According to r2SCAN with HSE06 band edges, O vacancy in Mg2ZnO3 (space group P-3m1) (site 2d at 1/3 2/3 0.83, in the growth that favours it most) (remark: further charges may be stable) has a defect formation energy at the valence band maximum (q = +2) of -3.26 eV, a defect formation energy at the valence band maximum (q = +1) of -0.60 eV and a defect formation energy at the valence band maximum (q = 0) of 2.37 eV.

According to r2SCAN+rVV10 with HSE06 band edges, a sulfur vacancy in WS$_2$ (space group No. 187) (2g site at (0, 0, 0.4), under growth conditions most favorable to the defect) (remark: further charges may be stable) has a defect formation energy at the valence band maximum (q = 0) of 1.92 eV and a defect formation energy at the valence band maximum (q = -1) of 3.24 eV.